According to r²SCAN+rVV10, a Si(110)/cubic LaAlO$_{3}$(110) stack, lattice match 2 has an ideal work of separation (W$_{sep}$) of 1.70 J/m², a minimum interfacial distance of 1.70 Å and an interface dipole of 2.29 eV.
According to r²SCAN+rVV10, a LiTl(110)/Li(110) stack has an ideal work of separation (W$_{sep}$) of 1.34 J/m², a minimum interfacial distance of 2.80 Å and an interfacial contact potential of 0.325 eV.
According to r²SCAN+rVV10, a SrNbO$_{3}$(101)/Mg(0001) stack has an ideal work of separation (W$_{sep}$) of 1.04 J/m², a minimum interfacial distance of 2.12 Å and an interfacial contact potential of -1.84 eV.
According to r²SCAN with HSE06 band edges, the Li/Si(100) interface has a Schottky barrier to the conduction band of -0.00505 eV and a Schottky barrier to the valence band of 1.12 eV.
At the r²SCAN+rVV10 with HSE06 band edges level, the Ti$_{2}$InN(0001)/Nd$_{2}$O$_{2}$Te(103) interface (remark: this method failed a lab check: a barrier's change between two metals on one substrate; 4f levels left out) shows a Schottky barrier to the conduction band of 0.139 eV and a Schottky barrier to the valence band of 2.03 eV.
According to r2SCAN, the GdSi$_{2}$/Si(110) interface has an interfacial energy σ of 0.782 J/m².
At the r²SCAN+rVV10 level, P42/nmc HfO2(100) on I-42m NiSi3P4(102) shows an ideal work of separation (W$_{sep}$) of 1.55 J/m², a minimum interfacial distance of 1.67 Å and an interface dipole of -3.33 eV.
According to r²SCAN+rVV10 with HSE06 band edges, the PbSe(100)/ZnAl$_{2}$S$_{4}$(100) heterointerface has a ΔE$_{v}$ (PbSe relative to ZnAl$_{2}$S$_{4}$) of 2.02 eV and a ΔE$_{c}$ (PbSe relative to ZnAl$_{2}$S$_{4}$) of -1.08 eV.
At the HSE06 with spin–orbit coupling level, the interface of InAlP (In fraction 0.5625) with GaAs, pseudomorphic on GaAs(001) shows a ΔE$_{c}$ (GaAs relative to In$_{0.5625}$Al$_{0.4375}$P) of -0.217 eV, a ΔE$_{v}$ (In$_{0.5625}$Al$_{0.4375}$P relative to GaAs) of -0.682 eV, a calculated energy gap of In$_{0.5625}$Al$_{0.4375}$P of 2.20 eV and a calculated energy gap of GaAs of 1.30 eV.
At the HSE06 with r²SCAN's spin-orbit shift level, 1L-GaSe/1L-Mo$_{0.25}$W$_{0.75}$Se$_{2}$ shows a calculated energy gap of Mo$_{0.25}$W$_{0.75}$Se$_{2}$ of 1.74 eV and a calculated energy gap of GaSe of 2.98 eV.
According to r²SCAN+rVV10 with HSE06 band edges, the TiSb$_{2}$(101)/AgInO$_{2}$(01$\bar{1}$2) interface (remark: this method failed a lab check: a barrier's change between two metals on one substrate) has a Schottky barrier to the conduction band of -0.203 eV and a Schottky barrier to the valence band of 1.82 eV.
At the r²SCAN+rVV10 level, the Rh(001)/ZrSiO$_{4}$(101) (zircon structure) interface (remark: this method failed a lab check: a work of adhesion's change between two substrates) shows a separation work of 1.83 J/m², an adhesion energy W$_{ad}$ (capped at twice the metal's surface energy) of 1.83 J/m² and a Young–Dupré contact angle of 114 degrees.
According to r²SCAN+rVV10, a tetragonal MoO$_{2}$(101)/ZnSe(110) stack (remark: this method failed a lab check: work of separation) has an ideal work of separation (W$_{sep}$) of 0.580 J/m².
At the r²SCAN+rVV10 level, a PdTe$_{2}$(0001)/trigonal La$_{2}$O$_{3}$(0001) stack shows a minimum interfacial distance of 3.55 Å and an interface dipole of 0.138 eV.
According to r²SCAN+rVV10 with HSE06 band edges, F-43m ErNiSb(110) on I-42d CuInS2(110) (remark: 4f levels left out) has a ΔE$_{v}$ (ErNiSb relative to CuInS$_{2}$) of 0.739 eV and a ΔE$_{c}$ (ErNiSb relative to CuInS$_{2}$) of -0.0517 eV.
At the r²SCAN+rVV10 with HSE06 band edges level, the Bi$_{4}$O$_{7}$(010)/KHoS$_{2}$(0001) heterointerface (remark: 4f levels left out) shows a ΔE$_{v}$ (Bi$_{4}$O$_{7}$ relative to KHoS$_{2}$) of -0.329 eV and a ΔE$_{c}$ (Bi$_{4}$O$_{7}$ relative to KHoS$_{2}$) of -1.42 eV.
According to r²SCAN+rVV10, a Cu$_{3}$VS$_{4}$(110)/RbLaO$_{2}$(10$\bar{1}$4) stack, lattice match 2 has an ideal work of separation (W$_{sep}$) of 0.875 J/m², a minimum interfacial distance of 1.80 Å and an interface dipole of 3.09 eV.
At the r²SCAN+rVV10 level, an YMg(110)/ScPdSb(110) stack (remark: this method failed a lab check: work of separation) shows an ideal work of separation (W$_{sep}$) of 2.14 J/m².
According to r²SCAN+rVV10 with HSE06 band edges, P63/mmc MoSe2(0001) on Fddd Ag2SeO4(001) has a ΔE$_{v}$ (MoSe$_{2}$ relative to Ag$_{2}$SeO$_{4}$) of 0.900 eV and a ΔE$_{c}$ (MoSe$_{2}$ relative to Ag$_{2}$SeO$_{4}$) of 0.267 eV.
According to r²SCAN+rVV10 with HSE06 band edges, the Au(110)/In$_{2}$O$_{3}$(110) interface (remark: this method failed a lab check: a barrier's change between two metals on one substrate) has a Schottky barrier to the conduction band of 0.175 eV and a Schottky barrier to the valence band of 2.43 eV.
According to r²SCAN+rVV10 with HSE06 band edges, the rhombohedral InSe(0001)/BaWO$_{4}$(101) heterointerface has a ΔE$_{v}$ (InSe relative to BaWO$_{4}$) of 1.21 eV and a ΔE$_{c}$ (InSe relative to BaWO$_{4}$) of -3.88 eV.
According to r²SCAN+rVV10, a Ti$_{2}$InN(0001)/Mg(0001) stack has an ideal work of separation (W$_{sep}$) of 3.14 J/m², a minimum interfacial distance of 3.05 Å and an interfacial contact potential of 1.05 eV.
According to r2SCAN, the (111) surface of ZrCuSiP (space group P4/nmm) has a workfunction of 4.16 eV.
At the r²SCAN+rVV10 level, Im-3m Nb(100) on C2/m In2Ge2O7(010), fit 2 shows a minimum interfacial distance of 2.08 Å and an interface dipole of -0.765 eV.
According to r²SCAN with HSE06 band edges, the IrSi/InAs(100) interface (remark: this method failed a lab check: a barrier's change between two contacts on one III–V crystal; this method failed a lab check: a barrier's change between two nitrides or other such compounds on Si or Ge) has a Schottky barrier to the conduction band of -0.721 eV and a Schottky barrier to the valence band of 0.970 eV.
According to r²SCAN+rVV10, a TaN(10$\bar{1}$1) (P$\bar{6}$m2)/CuSbS$_{2}$(001) stack has a minimum interfacial distance of 2.40 Å and an interface dipole of -1.05 eV.
According to r²SCAN+rVV10, a WN(0001)/Ta$_{4}$AlC$_{3}$(0001) stack, lattice match 2 has an ideal work of separation (W$_{sep}$) of 6.19 J/m², a minimum interfacial distance of 2.65 Å and an interfacial contact potential of 0.385 eV.
According to r²SCAN+rVV10, a SrSb$_{2}$O$_{6}$(10$\bar{1}$1)/MgF$_{2}$(101) stack, lattice match 2 has an ideal work of separation (W$_{sep}$) of 0.851 J/m², a minimum interfacial distance of 2.02 Å and an interface dipole of -0.180 eV.
According to r²SCAN+rVV10, the Co(0001)/PbF$_{2}$(110) (fluorite structure) interface has an interfacial distance of 2.12 Å.
According to r²SCAN+rVV10, a CuS(0001)/TiW(100) [bcc (100)] stack has an ideal work of separation (W$_{sep}$) of 5.37 J/m², a minimum interfacial distance of 2.38 Å and an interfacial contact potential of -0.108 eV.
According to r²SCAN+rVV10, P-3m1 Ti2O(01-11) on Fm-3m CoSi2(110) has an ideal work of separation (W$_{sep}$) of 3.46 J/m², a minimum interfacial distance of 2.34 Å and an interfacial contact potential of -1.43 eV.
At the r²SCAN+rVV10 with HSE06 band edges level, the Ba$_{2}$SnO$_{4}$(001)/NbFeSb(100) heterointerface shows a ΔE$_{v}$ (Ba$_{2}$SnO$_{4}$ relative to NbFeSb) of -2.54 eV and a ΔE$_{c}$ (Ba$_{2}$SnO$_{4}$ relative to NbFeSb) of 0.628 eV.